Calculated properties

SiO2(101) surface (α-cristobalite) bearing 4.9 OH/nm² as single silanols, reaction O-SiPh(OMe)2* + H2O + H2O → O-SiPh(OH)(OMe)* + MeOH + H2O (co-reactant's ligand exchange; following O-H* + SiPh(OMe)3 → O-SiPh(OMe)2* + MeOH; the grafted Si is bonded to one O of the surface), A = 1.63 nm² per surface cell
functional: ωB97M-V//r2SCAN+rVV10
remark: r2SCAN+rVV10 missed its lab check on barriers; a higher saddle may lie on the way
activation barrier from the adsorbed state: 1.23 eV
apparent barrier referenced to separated reactants: -0.03 eV
reverse activation energy from the adsorbed products: 0.99 eV
overall barrier height, largest energy difference between any state and a later, higher one, counting desorption: 1.34 eV

H-covered Si(001)-2×1 with rebonded SB steps, reaction GeH2(g) + H* → GeH3* (insertion in a surface bond) at a surface Si atom that is rebonded to a step, 4.73 nm² cell
functional: rev-vdW-DF2//r2SCAN+rVV10
remark: not checked against measurements
activation barrier from the adsorbed state: 0.30 eV
apparent barrier referenced to separated reactants: -0.67 eV
activation energy of the reverse reaction: 1.33 eV

(0001) surface of β-Si3N4 with 6.0 OH and 6.0 NH groups per square nanometre, reaction aniline → NHPh* + H* (by N-H scission, opening one of the surface's Si-N bonds), A = 1.50 nm² per cell
functional: ωB97M-V//r2SCAN+rVV10
remark: r2SCAN+rVV10 missed its lab check on barriers; the slab has a lower form
E_a from the adsorbed state: 2.84 eV
transition-state energy referenced to the reactants at infinite separation: 2.05 eV

otherwise unpassivated Si(001)-(2×1) with Ge in the topmost layer, reaction H* + H* → H2(g) (recombinative desorption) at the two atoms of one dimer (Ge-H and Ge-H), A = 2.36 nm² per surface cell
functional: HSE06-D3(BJ)//r2SCAN+rVV10
remark: r2SCAN+rVV10 missed its lab check on barriers; a higher saddle may lie on the way; other bonds change too; the surface rearranged as it relaxed
ΔE‡: 2.02 eV
reverse activation energy from the adsorbed products: 0.88 eV

amorphous HfO2 with 6.7 OH per nm², reaction SiMe3Cl → SiMe3* + Cl* (SiMe3Cl = chlorotrimethylsilane), 1.19 nm² cell
functional: ωB97M-V//r2SCAN+rVV10
remark: r2SCAN+rVV10 missed its lab check on barriers; a lower path may exist; one patch of a glass that a learned potential made
E_a from the adsorbed state: 0.96 eV
transition-state energy referenced to the reactants at infinite separation: 0.02 eV

hydroxylated α-Al2O3(0001) with 15.3 bridging OH/nm², reaction O-H* + (O)2AlEt* → (O)3Al* + C2H6 (later ligand exchange; following O-H* + AlEt3 → O-AlEt2* + C2H6 and then O-H* + O-AlEt2* → (O)2AlEt* + C2H6; the grafted Al is bonded to one Al, two O and one OH of the surface), A = 1.37 nm² per surface cell
functional: ωB97M-V//r2SCAN+rVV10
remark: r2SCAN+rVV10 missed its lab check on barriers
ΔE‡: 2.12 eV